the aqueous equilibrium [Zn(H2PO4)(H2O)5]⁺ + H2PO4⁻ ⇌ [Zn(H2PO4)2(H2O)3] + 2 H2O, ligand, in any protonation state: phosphate by r²SCAN-D4/SMD//B3LYP-D4 with 12 explicit outer waters (remark: the same calculation in ωB97M-V/SMD missed its lab check; the method's mean absolute error on like measurements is 1.9 log units) => log10 K_assoc at T = 25 °C 0.0
ligand substitution in aqueous medium according to [Cu(H2O)4]⁺ + C6H4N3⁻ → [Cu(C6H4N3)(H2O)] + 3 H2O, ligand, in any protonation state: benzotriazole by PBE0-D3(BJ)/SMD//B3LYP-D4 with no outer waters (remark: the same calculation in ωB97M-V/SMD missed its lab check; the method's mean absolute error on like measurements is 8.8 log units) => log10 K_assoc at T = 25 °C 13.4
the aqueous equilibrium [Al(H2O)6]³⁺ + C6H15NO3 ⇌ [Al(C6H16NO3)(OH)(H2O)4]³⁺ + H2O, ligand, in any protonation state: triethanolamine by LC-ωPBE-D3(BJ)/SMD//B3LYP-D4 with no outer waters (remark: the same calculation in ωB97M-V/SMD missed its lab check; the method's mean absolute error on like measurements is 8.8 log units) => log10 K_assoc at T = 25 °C 13.1
formation of [Ru(C2H2N3)(H2O)5]⁺ from [Ru(H2O)6]²⁺ and C2H2N3⁻ with release of H2O in aqueous solution, ligand, in any protonation state: 1,2,4-triazole by PBE0-D3(BJ)/SMD//B3LYP-D4 with no outer waters (remark: the same calculation in ωB97M-V/SMD missed its lab check; the method's mean absolute error on like measurements is 8.8 log units) => log10 K_assoc at T = 25 °C 18.3
ligand substitution in aqueous medium according to [Ag(H2O)5]⁺ + C3H3N2⁻ → [Ag(C3H4N2)(OH)] + 4 H2O, ligand, in any protonation state: imidazole by DLPNO-CCSD(T)/CBS//B3LYP-D4 plus ωB97M-V/SMD solvation with no outer waters (remark: the same calculation in ωB97M-V/SMD missed its lab check; the method's mean absolute error on like measurements is 9.5 log units; a structure keeps a stray imaginary mode) => log10 K_assoc at T = 25 °C 17.6
reaction [Ca(H2O)9]²⁺ + H3SiO4⁻ ⇌ [Ca(H3SiO4)(H2O)6]⁺ + 3 H2O in aqueous solution, ligand, in any protonation state: silicate by r²SCAN-D4/SMD//B3LYP-D4 with no outer waters (remark: the same calculation in ωB97M-V/SMD missed its lab check; the method's mean absolute error on like measurements is 8.8 log units) => log10 K_assoc at T = 25 °C 9.4
the aqueous equilibrium [Cu(SO4)(H2O)3]⁻ + SO4²⁻ ⇌ [Cu(SO4)2]³⁻ + 3 H2O, ligand, in any protonation state: sulfate by r²SCAN-D4/SMD//B3LYP-D4 with no outer waters (remark: the same calculation in ωB97M-V/SMD missed its lab check; the method's mean absolute error on like measurements is 8.8 log units) => log10 K_assoc at T = 25 °C 5.0
C2H2N3⁻ binding to [Ga(H2O)6]³⁺ in water (giving [Ga(C2H3N3)(OH)(H2O)4]²⁺ + H2O), ligand, in any protonation state: 1,2,3-triazole by DLPNO-CCSD(T)/CBS//B3LYP-D4 plus ωB97M-V/SMD solvation with no outer waters (remark: the same calculation in ωB97M-V/SMD missed its lab check; the method's mean absolute error on like measurements is 9.5 log units) => log10 K_assoc at T = 25 °C 18.5
complexation equilibrium [CrCl(H2O)5]²⁺ + Cl⁻ ⇌ [CrCl2(H2O)4]⁺ + H2O in water by PBE0-D3(BJ)/SMD//B3LYP-D4 with no outer waters (remark: the same calculation in ωB97M-V/SMD missed its lab check; the method's mean absolute error on like measurements is 8.8 log units) => log10 K_assoc at T = 25 °C 11.0
complex formation step CH4N2O + [In(H2O)6]³⁺ ⇌ [In(CH4N2O)(H2O)5]³⁺ + H2O in aqueous medium, ligand, in any protonation state: urea by DLPNO-CCSD(T)/CBS//B3LYP-D4 plus ωB97M-V/SMD solvation with no outer waters (remark: the same calculation in ωB97M-V/SMD missed its lab check; the method's mean absolute error on like measurements is 9.5 log units) => log10 K_assoc at T = 25 °C 2.2
the aqueous equilibrium [Mn(H2O)6]²⁺ + C6H5O7³⁻ ⇌ [Mn(C6H5O7)(H2O)4]⁻ + 2 H2O, ligand, in any protonation state: citrate by ωB97M-V/SMD//B3LYP-D4 with 12 explicit outer waters (remark: this method missed its lab check; the method's mean absolute error on like measurements is 1.8 log units) => log10 K_assoc at T = 25 °C 8.9, standard Gibbs free energy of reaction at 25 °C -50.7 kJ/mol
C2F3O2⁻ binding to [In(H2O)6]³⁺ in water (giving [In(C2F3O2)(H2O)5]²⁺ + H2O), ligand, in any protonation state: trifluoroacetate by LC-ωPBE-D3(BJ)/SMD//B3LYP-D4 with no outer waters (remark: the same calculation in ωB97M-V/SMD missed its lab check; the method's mean absolute error on like measurements is 8.8 log units) => log10 K_assoc at T = 25 °C 5.2